## methylated a-SiO$_2$ (SiOCH model) with 2.8 Si-CH$_3$ and 1.4 OH per nm², reaction O-[C3H9Si]* + Si2Cl6 → O-Si(SiCl3)Cl2* + [C3H9Si]Cl at a full inhibitor layer of (dimethylamino)trimethylsilane (bound by SiMe3(NMe2) + H* → SiC3H9* + C2H7N; 0.7 per nm²), surface cell area 1.45 nm², p = 10 Pa
transition-state theory on optB88-vdW//r2SCAN+rVV10 results
remark: not checked against measurements; an unconfirmed saddle; one patch of a glass that a learned potential made; the slab may have a lower form; with estimated vibrations
log10 of the site-normalized net reaction rate in s⁻¹ at 250 °C, with competing channels neglected: -18.3
log10 of the site-normalized net reaction rate in s⁻¹ at 400 °C, with competing channels neglected: -14.6
log10 of the site-normalized net reaction rate in s⁻¹ at 550 °C, with competing channels neglected: -12.2

## non-crystalline Si$_3$N$_4$ with 4.3 surface NH$_2$ and 4.3 surface NH per square nanometer, reaction N-H* + Ru(cymene)(chd) → N-Ru(cymene)(chd·H)* (Ru(cymene)(chd) = (1,3-cyclohexadiene)(p-cymene)ruthenium) at a full inhibitor layer of acetylacetone (enol) (bound by Hacac + NH2* → C5H7O2* + NH3; 3.4 per nm²), surface cell area 1.16 nm², p = 10 Pa
transition-state theory on r2SCAN+rVV10 results
remark: not checked against measurements; from a constrained structure, not a true saddle; its edge-sharing tetrahedra may be unusually reactive; one patch of a glass that a learned potential made; the final products' energy is unknown; the slab has a lower form; with estimated vibrations
log10 of the site-normalized net reaction rate in s⁻¹ at 150 °C, with competing channels neglected: -61.6
log10 of the site-normalized net reaction rate in s⁻¹ at 250 °C, with competing channels neglected: -50.0
log10 of the site-normalized net reaction rate in s⁻¹ at 350 °C, with competing channels neglected: -42.1

## bare tungsten(110), reaction MoCp2H2 → MoH(C5H5)2* + H* (MoCp2H2 = bis(cyclopentadienyl)dihydridomolybdenum) at a full inhibitor layer of aniline (bound by aniline → C6H6N* + ½ H2; 2.0 per nm²), less one molecule per cell,, surface cell area 1.48 nm², p = 10 Pa
transition-state theory on rev-vdW-DF2//r2SCAN+rVV10 results
remark: not checked against measurements; an unconfirmed saddle; assumes that the H is carried off; with estimated vibrations
log10 of the site-normalized net reaction rate in s⁻¹ at 150 °C, with competing channels neglected: 4.2
log10 of the site-normalized net reaction rate in s⁻¹ at 250 °C, with competing channels neglected: 4.2
log10 of the site-normalized net reaction rate in s⁻¹ at 350 °C, with competing channels neglected: 4.1

## clean TiN(100), reaction Ru(chd)(CO)3 → Ru(chd)(CO)2* + CO* (Ru(chd)(CO)3 = tricarbonyl(1,3-cyclohexadiene)ruthenium) at a full inhibitor layer of acetic acid (bound by AcOH → C2H3O2* + ½ H2; 5.6 per nm²), less one molecule per cell,, surface cell area 1.78 nm², p = 10 Pa
transition-state theory on optB88-vdW//r2SCAN+rVV10 results
remark: not checked against measurements; from a constrained structure, not a true saddle; its electronic state is in doubt; the product can fall back, so it assumes a further step that takes 1 s; with estimated vibrations
log10 of the site-normalized net reaction rate in s⁻¹ at 150 °C, with competing channels neglected: -11.2
log10 of the site-normalized net reaction rate in s⁻¹ at 250 °C, with competing channels neglected: -11.0
log10 of the site-normalized net reaction rate in s⁻¹ at 350 °C, with competing channels neglected: -11.7

## a-Al$_2$O$_3$ with an OH site density of 7.2 sites/nm², reaction [C5H7O2]* + Hf(NMe2)4 → NMe2* + [C5H7O2]Hf(NMe2)3* (Hf(NMe2)4 = tetrakis(dimethylamido)hafnium) at a full inhibitor layer of acetylacetone (enol) (bound by Hacac + OH* → C5H7O2* + H2O; 3.6 per nm²), surface cell area 1.11 nm², p = 10 Pa
transition-state theory on optB88-vdW//r2SCAN+rVV10 results
remark: not checked against measurements; a higher saddle may lie on the way; from a constrained structure, not a true saddle; one patch of a glass that a learned potential made; the product can fall back, so it assumes a further step that takes 1 s; the slab has a lower form; with estimated vibrations
log10 of the site-normalized net reaction rate in s⁻¹ at 150 °C, with competing channels neglected: -15.8
log10 of the site-normalized net reaction rate in s⁻¹ at 250 °C, with competing channels neglected: -16.3
log10 of the site-normalized net reaction rate in s⁻¹ at 350 °C, with competing channels neglected: -16.7

## bare Ru(0001), reaction [C6H15O3Si]* + Ru(EtCp)2 → EtCp* + [C6H15O3Si]Ru(EtCp)* (Ru(EtCp)2 = bis(ethylcyclopentadienyl)ruthenium) at a full inhibitor layer of trimethoxy(propyl)silane (bound by Si(nPr)(OMe)3 → SiC6H15O3* + ½ H2; 1.9 per nm²), 1.57 nm² cell, gas at 10 Pa
transition-state theory on r2SCAN+rVV10 results
remark: not checked against measurements; a higher saddle may lie on the way; the product can fall back, so it assumes a further step that takes 1 s; with estimated vibrations
log10 of the site-normalized net reaction rate in s⁻¹ at 150 °C, with competing channels neglected: -36.6
log10 of the site-normalized net reaction rate in s⁻¹ at 250 °C, with competing channels neglected: -32.5
log10 of the site-normalized net reaction rate in s⁻¹ at 350 °C, with competing channels neglected: -29.6

## Si(100)-(2×1), with one H on each dimer atom, reaction Mo(CO)6 → Mo(CO)5* + CO, 1.18 nm² cell, gas at 10 Pa
transition-state theory on rev-vdW-DF2//r2SCAN+rVV10 results
remark: this method missed its lab check on sticking probabilities
log10 of the site-normalized net reaction rate in s⁻¹ at 150 °C, with competing channels neglected: -12.5
log10 of the site-normalized net reaction rate in s⁻¹ at 250 °C, with competing channels neglected: -9.9
log10 of the site-normalized net reaction rate in s⁻¹ at 350 °C, with competing channels neglected: -8.2
log10 of the site-normalized net reaction rate in s⁻¹ at 450 °C, with competing channels neglected: -6.9

## bare Mo(110), reaction [C4H9O3P]H* + Hf(NMe2)4 → [C4H9O3P]Hf(NMe2)3* + HNMe2 (Hf(NMe2)4 = tetrakis(dimethylamido)hafnium) at a full inhibitor layer of butylphosphonic acid (bound by BuPO3H2 → PC4H10O3* + ½ H2; 5.9 per nm²), 1.54 nm² cell, gas at 10 Pa
transition-state theory on optB88-vdW//r2SCAN+rVV10 results
remark: not checked against measurements; from a constrained structure, not a true saddle; the final products' energy is unknown; with estimated vibrations
log10 of the site-normalized net reaction rate in s⁻¹ at 150 °C, with competing channels neglected: -62.4
log10 of the site-normalized net reaction rate in s⁻¹ at 250 °C, with competing channels neglected: -51.7
log10 of the site-normalized net reaction rate in s⁻¹ at 350 °C, with competing channels neglected: -44.4